compound, symmetry, case, functional, remark, result
cubic Nb (columbium), "Im-3m, cubic", "freestanding 1.41 nm (110) film, thickness 6 ML, temperature 300 K, current direction [001]", PBEsol on rescaled r2SCAN geometries, not checked against measurements, ballistic conductance per unit width at E − E_F = -0.2 eV 34.1 G₀/nm; ballistic conductance per unit width at E − E_F = -0.1 eV 32.5 G₀/nm; ballistic conductance per unit width at E − E_F = +0.1 eV 28.7 G₀/nm; ballistic conductance per unit width at E − E_F = +0.2 eV 26.3 G₀/nm
otherwise H-covered Si(001)-2×1 with rebonded SB steps, -, "reaction PH3(g) → PH2* + H* (dissociative adsorption) at two neighbouring rebonded atoms at a step's foot (bare Si and bare Si), 4.73 nm² cell", r2SCAN+rVV10, -, "ZPE contribution to the surface reaction barrier E_a, referenced to the adsorbed reactant -0.07 eV; ZPE correction to the transition state energy, referenced to the separated reactants 0.01 eV; zero-point correction to E_ads before reaction 0.08 eV; ZPE(product) − ZPE(separated reactants) 0.06 eV"
adsorbed palladium cluster of 6 atoms on the clean W-terminated WC(0001) surface, -, not reacted with the substrate, RPBE, "the same calculation in r2SCAN+rVV10 missed its lab check; a larger cell may hold a lower, longer shape", energy of the heaped or upright form less the flat-lying form 1.64 eV
amorphous SiOCN with 11% H (modelled as Si40O40N18C10H14), -, "one Ar atom, at one cell's bottleneck, in a ring of 9 Si, 2 C, 4 N and 3 O atoms, centred 1.92 Å from the nearest atom of the undisturbed glass, closest contact Ar to H 2.41 Å", r2SCAN+rVV10, not checked against measurements; the glass is a bond-switching model, "E_a for permeation (highest transition state on the easiest route through the glass vs. the free gas) 1.20 eV; diffusion activation energy E_D (maximum along the most favourable pathway through the glass, measured from the most stable site) 1.48 eV; zero-point energy correction to the permeation barrier 0.03 eV"
bare Ru(0001), -, "reaction HfCl4 → HfCl3* + Cl* at a full inhibitor layer of butylamine (bound by BuNH2 → C4H10N* + ½ H2; 2.5 per nm²), 1.57 nm² cell, gas at 10 Pa", transition-state theory on rev-vdW-DF2//r2SCAN+rVV10, "not checked against measurements; the inhibitors move aside, over an unknown barrier; with estimated vibrations", "log₁₀ of the net reaction rate per surface site (s⁻¹) at 150 °C, side reactions ignored 4.2; log₁₀ of the net reaction rate per surface site (s⁻¹) at 250 °C, side reactions ignored 3.4; log₁₀ of the net reaction rate per surface site (s⁻¹) at 350 °C, side reactions ignored 0.9"
gas-phase ligand exchange TiCpCl3 + Al(CH3)3 → Ti(CH3)CpCl2 + Al(CH3)2Cl, -, -, r2SCAN-D4//ωB97X-D3(BJ), not checked against measurements, Δ_rH(298 K) -4.5 kJ mol⁻¹
tetragonal LaRhSi3, "I4mm, tetragonal", r2SCAN-relaxed structure, r2SCAN + Boltzmann transport with a constant mean free path, not checked against measurements, "relative resistivity change in a transverse magnetic field (orbital effect, averaged over three axes, B times mean free path of 100 T nm) 0.81 %; relative resistivity change in a transverse magnetic field (orbital effect, averaged over three axes, B times mean free path of 1000 T nm) 31 %; longitudinal orbital MR (three-axis average, field × mean free path = 100 T nm) 0.37 %; longitudinal orbital MR (three-axis average, field × mean free path = 1000 T nm) 13 %"
"uncovered Ru(0001) compared with a SiOCH surrogate, methylated amorphous SiO2 carrying 2.8 Si-bound CH3 and 1.4 OH per nm²", -, "initial uptake of bis(ethylcyclopentadienyl)ruthenium after the inhibitor 1-hexyne (100 Pa; a layer with a one-molecule gap in each cell wherever it stays), precursor supplied at 10 Pa", transition-state theory on optB88-vdW//r2SCAN+rVV10 (no better than guessing on published processes), "r2SCAN+rVV10 missed its lab check on sticking probabilities; first steps on ideal surfaces, not a film's selectivity; one patch of a glass that a learned potential made; the slab may have a lower form; this approach missed its lab check on selectivity; uptake on Ru(0001) is rough; uptake on SiOCH may be too high", log10 of the relative uptake rate on Ru(0001) versus SiOCH at 250 °C -8.3; log10 of the relative uptake rate on Ru(0001) versus SiOCH at 350 °C -7.9
gas-phase dissociative ionization e⁻ + IrCp(CO)(N2) → IrCp(CO) + N2⁺ + 2 e⁻, -, -, PBE0-D3(BJ)//ωB97X-D3(BJ), not checked against measurements; a ground state's spin is unsure, thermochemical onset at 0 K 17.23 eV
gaseous HfCp(OH)3⁻, -, "doublet, anion of: (cyclopentadienyl)trihydroxohafnium", ωB97X-D3(BJ), the ion is at best metastable, zero-point energy E_ZP 3.342 eV
hexagonal Ni6Si2B, "P-62m, hexagonal", r2SCAN-relaxed structure, LAK, -, "product of bulk resistivity and electron mean free path for current along a, with constant mean free path 15.7 ×10⁻¹⁶ Ω m²; product of bulk resistivity and electron mean free path for current along c, with constant mean free path 7.60 ×10⁻¹⁶ Ω m²; ρ·λ (constant-MFP model, with ρ taken as 3/Tr σ) 11.6 ×10⁻¹⁶ Ω m²"
"AlCl3/hydroxylated anatase TiO2(001), terminal OH density 4.7 nm⁻²", -, "molecular adsorption, coverage 0.78 nm⁻²", r2SCAN+rVV10, the real surface's reconstruction is left out, "d_min(Al_ads-O_surf) 1.81 Å; min. d(H···Cl), H-bond with surface O-H as the donor 2.27 Å; largest adsorption-induced change in Al-Cl bond length 0.068 Å"
amorphous gallium zinc oxide with an atomic Ga:Zn ratio of 2:1, -, "O atom (bonded to 2 Ga and 1 Zn; 3.03 Å from the defect) at interstitial H (charge -1; as a hydroxyl; nearest metals Zn at 2.6 Å, Zn at 2.6 Å, Zn at 2.6 Å, Zn at 2.7 Å and Zn at 2.7 Å)", HSE06 on r2SCAN geometries, "such values missed their lab check; a learned potential made the glass; metals trap two of the electrons, and in HSE06 such forms are almost never as stable as charge +1; includes a lasting rearrangement of the glass; the sign means little, as η is near 1", C_Q(¹⁷O) 3.91 MHz
B2H6 adsorbed on bare RuAl(110), -, "coverage 1.00 per nm², reacted: split into B2H4 (on Ru) and 2 × H (on Ru), 3 B-H bonds opened", rev-vdW-DF2, the same calculation in r2SCAN+rVV10 missed its lab check; other products may be lower, "ΔE_ads, reactive, from the gas phase (exothermic < 0) -2.91 eV"
3-atom indium nucleus on α-cristobalite SiO2(101) bearing 4.9 single (non-geminal) silanols per nm², -, "most stable cluster geometry obtained, surface reaction not included", rev-vdW-DF2, the same calculation in r2SCAN+rVV10 missed its lab check; may include a change of the surface itself, "average adatom–adatom binding energy per atom of the cluster, isolated-adatom reference (positive = attractive) 0.58 eV; single-atom removal energy, referenced to an isolated adatom on the surface 0.99 eV; mean adsorption energy per atom relative to free atoms (positive = exothermic) 1.19 eV"
a-InGaZnO4, -, "O atom (bonded to 3 In and 2 Ga; 3.95 Å from the defect) at interstitial H (charge -1; as a hydroxyl; nearest metals Zn at 2.4 Å, Zn at 2.5 Å, In at 2.6 Å, Zn at 3.0 Å and Ga at 3.4 Å)", LAK on r2SCAN geometries, "such values missed their lab check; a learned potential made the glass; metals trap two of the electrons, and in HSE06 such forms are almost never as stable as charge +1; the sign means little, as η is near 1", C_Q(¹⁷O) 2.69 MHz
bare copper(111), -, "reaction tBuCOOH → C5H9O2* + H* (by C-H scission; tBuCOOH = pivalic acid), supercell area of 0.88 nm²", r2SCAN+rVV10, not checked against measurements, reaction energy to the adsorbed products relative to the separated reactants (annealed surface) -0.01 eV
TiBr3 adsorbed on the Al-terminated Al3Ti(110) surface, -, -, optB88-vdW//rev-vdW-DF2, the same calculation in rev-vdW-DF2 missed its lab check on binding energies; the program warned about an electronic state, free energy of adsorption with harmonic vibrational contributions at 200 °C and 10 Pa -1.31 eV; free energy of adsorption with harmonic vibrational contributions at 300 °C and 10 Pa -1.04 eV; free energy of adsorption with harmonic vibrational contributions at 400 °C and 10 Pa -0.76 eV
a free-standing (10-10) film of 6 cation layers cut from wurtzite (P63mc) ZnO, -, "2×1 cell, with 2 × (O replaced by NH) on each face per 34 Å² cell", r2SCAN+rVV10, "not checked against measurements; unsure, as the film's gap is nearly or fully closed in r2SCAN+rVV10; rough", energy of an S = 1 state with respect to the S = 0 state 1.8 eV
bare platinum(111), -, "reaction MoO2Cl2 → MoO2Cl* + Cl* at a full inhibitor layer of 3-hexyne (bound by hexyne → C6H9* + ½ H2; 3.0 per nm²), 1.67 nm² supercell, gas pressure 10 Pa", transition-state theory on optB88-vdW//r2SCAN+rVV10, not checked against measurements; an unconfirmed saddle; with estimated vibrations, "Arrhenius activation energy at 400 °C, relative to the adsorbed state 2.30 eV; log10 of the rate constant from the adsorbed state in s⁻¹ at 400 °C -4.9; log10 of the rate constant of the reverse reaction in s⁻¹ at 400 °C 10.4; log10 of the one-way (forward) rate per site in s⁻¹ at 400 °C, with no reverse reaction -12.1"
cubic Al3Sc (scandium trialuminide), "Pm-3m, cubic", silver atom occupying an aluminum lattice site, r²SCAN, not checked against measurements, "formation energy above that of the most favorable Ag site, at the Al-rich extreme where the formation energy of a native defect falls to zero 0.00 eV; formation energy above that of the most favorable Ag site, at the Sc-rich extreme where the formation energy of a native defect falls to zero 0.00 eV; formation energy relative to the most stable Ag site, at the midpoint of the chemical potential range 0.00 eV"
Rh adatom on the Al-terminated (210) surface of CsCl-type RhAl, -, "unreconstructed, termination with the lowest surface energy", RPBE, the same calculation in r2SCAN missed its lab check on pure metals' adatoms; a lower path may exist; uses lower magnetic states in which it wasn't relaxed, "diffusion barrier E_m perpendicular to [001] 2.38 eV; Q_⊥ (E_f + E_m) for diffusion perpendicular to [001], stoichiometric crystal at 300 °C 2.81 eV"
amorphous phase of In-Ga-Zn-O with 2:1:1 cation stoichiometry, -, "In atom (bonded to 5 O and 1 H; to 5 O without the defect; 2.13 Å from the defect) at interstitial H (charge -1; as H on metal; nearest metals In at 1.7 Å, In at 2.1 Å, Zn at 2.5 Å, In at 3.2 Å and In at 3.4 Å)", r²SCAN, "not checked against measurements; a learned potential made the glass; usually not the lowest form at this charge; includes a lasting rearrangement of the glass; without the cell's charged background, about 0.2 eV higher per unit of positive charge; with the core hole its sign may differ", "In 1s binding energy shift in the initial-state approximation, relative to the In mean in the pristine film -0.19 eV; initial-state In 1s core-level binding energy shift relative to the same atom in the defect-free structure -0.19 eV"
bare α-Al2O3 (0001) substrate, -, "C atom (bonded to H, C and N; C-C 1.37 Å, C-N 1.37 Å) of intact adsorbed pyrrole, adsorption density 0.73 nm⁻²", r2SCAN+rVV10, -, d_C-H 1.08 Å; vertical distance above the highest heavy atom of the adsorbate-free surface 2.7 Å